Simulation summary

formula  symmetry  system  method  calculated band gap [eV]
Pb7SnSe8  Fm-3m  on the lattice of Pb7SnS8  r²SCAN  0.00